Computed values

Crystal & Space group & System & Method & Remark & Result \\
\hline
3C-gallium monophosphide & - & nearest-neighbor Si$_\text{Ga}$–Si$_\text{Ga}$ pair, charge 0, Cs symmetry, local vibrational mode: the 3rd highest of 6 & RPBE at r2SCAN's lattice & the structure may be metastable in r2SCAN & harmonic frequency calculated in the 64-atom host supercell with one k-point 475 cm^-1 \\
ZnTe (zinc telluride) & F$\bar{4}$3m & P$_\text{Te}$ defect, charge -1, Td symmetry, local vibrational mode: the 2nd highest of 2, mostly of atoms other than the defect's P & r2SCAN & may lie within the host's longitudinal optical band & harmonic vibrational frequency 210 cm^-1; harmonic frequency calculated in the 64-atom host supercell with one k-point 210 cm^-1 \\
a-SiO$_2$ surface at a coverage of 4.1 OH/nm² & - & band of the bend of OH bonded to Si (mixed with the Si-O stretch of OH bonded to Si; the higher in wavenumber of 2 such; one mode per cell) at the reacting site before the step O-H* + O-SiCl3* → (O)2SiCl2* + HCl (earlier: SiCl4 binds at O-H and loses Cl as HCl), 1.5 nm² cell & PBEsol & such values missed their lab check in r2SCAN+rVV10; one small patch, and a learned potential made the glass & harmonic frequency 1049 cm^-1 \\
otherwise H-passivated Si(001)-(2×1) surface & - & gain peak (mostly the antisymmetric B-H stretch of BH2 bonded to two Si) in the infrared difference spectrum (after less before, reacting groups only, field normal to the surface, 20 cm-1 line width) of the step BH3(g) → BH2* + H* (at neighbouring atoms of two dimers in one row (bare Si and bare Si)), 2.4 nm² cell & r2SCAN+rVV10 & the product may have lower forms & harmonic frequency 2645 cm^-1 \\
β-Si$_3$N$_4$(0001) with 6.0 NH$_2$/nm² and 6.0 NH/nm² & - & band of the skeletal bend at CH bonded to two C (the 3rd highest in wavenumber of 3 such; one mode per cell) at the reacting site after the step N-H* + SiPh(OMe)3 → N-SiPh(OMe)2* + MeOH, 1.5 nm² cell & rev-vdW-DF2 & such values missed their lab check in r2SCAN+rVV10; the product may have lower forms; less sure, as it couples to atoms that were held & harmonic frequency 381 cm^-1 \\
ZB gallium monoarsenide & - & nearest-neighbor O$_\text{As}$–As$_\text{Ga}$ pair, charge +1, C3v symmetry, local vibrational mode: the only one, 2-fold degenerate & RPBE at r2SCAN's lattice & - & harmonic frequency calculated in the 64-atom host supercell with one k-point 406 cm^-1 \\
adsorbate-free Ge(001)-(2x1) & - & band of the antisymmetric C-H stretch of CH3 bonded to Si (2 modes per cell) at the reacting site after the step SiH3CH3(g) → SiH2CH3* + H* (at the two atoms of one dimer (bare Ge and bare Ge)), 2.6 nm² cell & PBEsol & the product may have lower forms & intensity-weighted average harmonic wavenumber 3039 cm^-1 \\
bare ruthenium (0001) substrate & - & band of the rock of CH3 bonded to C (mixed with the C-C stretch of CH3 bonded to C; the 3rd highest in wavenumber of 5 such; 4 modes per cell) at the reacting site after the step SiH3(NiPr2) → SiH3* + NiPr2*, 1.0 nm² cell & PBEsol & such values missed their lab check in r2SCAN+rVV10; the product may have lower forms & intensity-weighted average harmonic wavenumber 864 cm^-1 \\
bare Rh(111) & - & loss peak (mostly the symmetric C-H stretch of CH3 bonded to Al) in the infrared difference spectrum (after less before, reacting groups only, field normal to the surface, 20 cm-1 line width) of the step Cl* + AlMe2* → AlMe2Cl (earlier: AlMe2Cl monomer dissociates at its bond to Cl), 1.0 nm² cell & r2SCAN+rVV10 & such values missed their lab check in r2SCAN+rVV10; the product may have lower forms & harmonic frequency 3009 cm^-1 \\
3C-carborundum & - & nearest-neighbor H$_\text{i}$–N$_\text{C}$ pair, 3C polytype, charge 0, C2v symmetry, local vibrational mode: the 2nd highest of 4 & r2SCAN & - & harmonic vibrational frequency 1457 cm^-1; harmonic wavenumber with deuterium substituted for the hydrogen atom of the defect 1068 cm^-1; harmonic frequency ω with nitrogen-15 substituted for the defect's nitrogen-14 atom 1455 cm^-1 \\
hydroxylated hexagonal La$_2$O$_3$(0001) at a coverage of 10.0 OH per nm² & - & gain peak (mostly the symmetric C-H stretch of CH3 bonded to Si) in the infrared difference spectrum (after less before, reacting groups only, field normal to the surface, 20 cm-1 line width) of the step O-H* + SiMe3(NMe2) → O-SiMe3* + HNMe2, 1.2 nm² cell & r2SCAN+rVV10 & such values missed their lab check in r2SCAN+rVV10; one of several forms of this termination; the product may have lower forms & harmonic frequency 3001 cm^-1 \\
ferroelectric orthorhombic hafnium dioxide & - & nearest-neighbor H$_\text{i}$–Sc$_\text{Hf}$ pair, charge -2, C1 symmetry, local vibrational mode: the 3rd highest of 3 & HSE06 at r2SCAN's lattice & - & harmonic vibrational frequency 1115 cm^-1 \\
hexagonal gallium mononitride & - & nearest-neighbor Be$_\text{i}$–Be$_\text{Ga}$ pair, charge +1, Cs symmetry, local vibrational mode: the 8th highest of 10, in a phonon gap & r2SCAN & its lab check passed, but had no case like this & harmonic vibrational frequency 451 cm^-1 \\
2H-molybdenum(IV) sulfide & - & nearest-neighbor W$_\text{Mo}$–C$_\text{S}$ pair, 2H polytype, at the measured lattice, charge -1, Cs symmetry, local vibrational mode: the 2nd highest of 3 & r2SCAN & - & harmonic vibrational frequency 589 cm^-1; harmonic vibrational wavenumber after ¹²C → ¹³C isotopic substitution of the defect's C 569 cm^-1 \\
α-quartz GeO2 & P3121 & Si on Ge's site, charge 0, C2 symmetry, local vibrational mode: the 3rd highest of 10 & r2SCAN & its lab check passed, but had no case like this; may lie within the host's longitudinal optical band & harmonic vibrational frequency 1018 cm^-1; wavenumber ν̃ in the harmonic approximation (Si-30 replacing Si-28 on the defect's Si site) 1011 cm^-1 \\
wurtzite AlN & P63mc & Y on Al's site next to interstitial N, charge -1, Cs symmetry, local vibrational mode: the 2nd highest of 2, mainly a stretch of Al-N & RPBE at r2SCAN's lattice & may lie within the host's longitudinal optical band & harmonic vibrational frequency 902 cm^-1 \\
amorphous InGaZnO4 with 6.9 OH per nm² & - & band of the symmetric Si-O stretch of O bonded to Ga and Si (mixed with the Ga-O stretch of O bonded to Ga and Si; one mode per cell) at the reacting site after the step O-H* + O-SiH2(NHtBu)* → (O)2SiH2* + tBuNH2 (earlier: SiH2(NHtBu)2 binds at O-H and loses NHtBu as tBuNH2), 1.2 nm² cell & rev-vdW-DF2 & such values missed their lab check in r2SCAN+rVV10; one small patch, and a learned potential made the glass; the product may have lower forms & harmonic frequency 917 cm^-1 \\
hydroxylated α-Al2O3(0001), with 15.3 bridging OH per nm² & - & band of the bend of OH bonded to two Al (mixed with the Si-O stretch of O bonded to two Al and Si; the higher in wavenumber of 2 such; 7 modes per cell) at the reacting site before the step O-SiMe3* + ZnEt2 → O-ZnEt* + SiMe3Et (earlier: SiMe3(NMe2) binds at O-H and loses NMe2 as HNMe2), 1.4 nm² cell & r2SCAN+rVV10 & such values missed their lab check in r2SCAN+rVV10 & intensity-weighted average harmonic wavenumber 923 cm^-1; vibrational wavenumber in the harmonic approximation with hydrogen exchanged for deuterium 720 cm^-1 \\
bixbyite indium sesquioxide & - & nearest-neighbor Si$_\text{In}$–Ge$_\text{In}$ pair, charge +2, C1 symmetry, local vibrational mode: the 3rd highest of 5 found about its light atoms & PBEsol at r2SCAN's lattice & its lab check passed, but had no case like this & harmonic vibrational frequency 701 cm^-1 \\
(111)-oriented bixbyite Y$_2$O$_3$ with a hydroxylated surface (bridging OH: 3.1 nm⁻²) & - & band of the skeletal bend at Mo bonded to Cl and three O (mixed with the skeletal bend at Y bonded to six O; Y-O stretch of O bonded to Mo and Y; 2 modes per cell) at the reacting site after the step O-H* + MoO2Cl2 → O-MoO2Cl* + HCl, 1.9 nm² cell & rev-vdW-DF2 & such values missed their lab check in r2SCAN+rVV10; the product may have lower forms & intensity-weighted average harmonic wavenumber 322 cm^-1 \\
cubic indium monophosphide & F$\bar{4}$3m & nearest-neighbor Si$_\text{In}$–N$_\text{P}$ pair, charge +1, C3v symmetry, local vibrational mode: the 2nd highest of 6, 2-fold degenerate & HSE06 at r2SCAN's lattice & - & harmonic frequency calculated in the 64-atom host supercell with one k-point 417 cm^-1 \\
bare Mo(110) & - & band of the symmetric stretch of H bonded to B and Mo (mixed with the antisymmetric stretch of H bonded to B and Mo; the 2nd highest in wavenumber of 3 such; one mode per cell) at the reacting site after the step BH3 → BH2* + H*, 1.1 nm² cell & rev-vdW-DF2 & such values missed their lab check in r2SCAN+rVV10; the product may have lower forms & harmonic frequency 2154 cm^-1 \\
bare iridium (111) substrate & - & band of the rock of CH2 bonded to C and Zn (mixed with the rock of CH3 bonded to C; one mode per cell) at the reacting site before the step ZnEt* → Zn* + Et* (earlier: ZnEt2 dissociates at its bond to Et), 1.0 nm² cell & PBEsol & such values missed their lab check in r2SCAN+rVV10 & harmonic frequency 596 cm^-1 \\
B4 zinc monoxide & - & nearest-neighbor Al$_\text{Zn}$–Ag$_\text{Zn}$ pair, charge +1, C1 symmetry, local vibrational mode: the 3rd highest of 8 & PBEsol at r2SCAN's lattice & its lab check passed, but had no case like this & harmonic vibrational frequency 652 cm^-1 \\
W(110)-(2×1)-O with O in threefold hollows at half-monolayer coverage & - & band of the rock of CH3 bonded to N (the highest in wavenumber of 3 such; one mode per cell) at the reacting site after the step SiMe3(NMe2) → SiMe3* + NMe2*, 1.1 nm² cell & rev-vdW-DF2 & such values missed their lab check in r2SCAN+rVV10; the product may have lower forms & harmonic frequency 1167 cm^-1 \\
rutile tin(IV) oxide & P4$_2$/mnm & nearest-neighbor N$_\text{O}$–Al$_\text{Sn}$ pair, charge +4, C1 symmetry, local vibrational mode: the 2nd highest of 6 found about its light atoms, an asymmetric O-N-O stretch & HSE06 at r2SCAN's lattice & its lab check passed, but had no case like this; the defect has a further local mode, which wasn't calculated & harmonic vibrational frequency 1276 cm^-1 \\
otherwise clean Si0.75Ge0.25(001)-2×1 & - & band of the Si-H stretch of SiH bonded to three Si (one mode per cell) at the reacting site before the step Cl* + H* → HCl(g) (at neighbouring atoms of two dimers in one row (Si-Cl and Si-H)), 2.4 nm² cell & PBEsol & - & harmonic frequency 2109 cm^-1 \\